Simulation summary

Crystal	Symmetry	System	Theory	Remark	Result
Ba$_8$CaSe$_3$Te$_6$	P31m	-	PBEsol	-	hole effective mass m$_h$* harmonically averaged over directions 0.406 m₀; E$_{mix}$ (ref. Ca$_3$SeTe$_2$ and Ba$_3$SeTe$_2$, both P$\bar{3}$m1) 17.53 meV/atom
Ca3SO5	Imm2	-	HISS	doubtful	hole effective mass m$_h$* harmonically averaged over directions 2.465 m₀
CsLuTe2	P63/mmc	-	r2SCAN	-	hole effective mass m$_h$* harmonically averaged over directions 0.412 m₀
Cs$_4$BiSbO$_5$	Cm	-	r2SCAN	doubtful	hole effective mass m$_h$* harmonically averaged over directions 3.184 m₀
HfSnO$_4$	Pnc2	-	TPSS	doubtful	hole effective mass m$_h$* harmonically averaged over directions 2.259 m₀
BiTe2	C2/m	-	r2SCAN+rVV10	-	hole effective mass m$_h$* harmonically averaged over directions 0.150 m₀
silicon monoselenide	Cmc2$_1$	atomically thin sheet, 2 layers	rVV10	-	hole effective mass m$_h$* harmonically averaged over directions 1.275 m₀
ordered SrNa$_2$Se$_{1.5}$S$_{0.5}$	Cm	-	PBEsol	-	hole effective mass m$_h$* harmonically averaged over directions 0.692 m₀; E$_{mix}$ (ref. SrNa$_2$S$_2$ and SrNa$_2$Se$_2$, both P$\bar{3}$m1) 3.888 meV/atom
Li2PdI6	P-31m	-	r2SCAN+D3(BJ)	-	hole effective mass m$_h$* harmonically averaged over directions 0.639 m₀
ordered Sn$_{0.75}$Si$_{0.25}$AsS	P1	-	LDA	-	hole effective mass m$_h$* harmonically averaged over directions 1.209 m₀
MgNbRuAl	F$\bar{4}$3m	-	r2SCAN	doubtful	hole effective mass m$_h$* harmonically averaged over directions 0.354 m₀
Y$_2$CI$_2$	P$\bar{3}$m1	-	r2SCAN+D3(BJ)	-	hole effective mass m$_h$* harmonically averaged over directions 0.500 m₀